Computed values

## Ba4Cu3ZrO9 (Pm-3n), double counting: following, kelvin: 600
PBEsol+DMFT at 600 K, paramagnetic results
Eg (DMFT, paramagnetic): 0.0 eV
correlation-induced mass enhancement calculated with DMFT: 3.0
Sommerfeld constant per formula unit calculated within DMFT: 19.4 mJ/(mol K²)
maximum persistent local magnetic moment along one axis in the paramagnetic state (DMFT): 0.4 Bohr magnetons
largest equal-time local moment ⟨m_z²⟩^(1/2) from dynamical mean-field theory (DMFT): 0.83 Bohr magnetons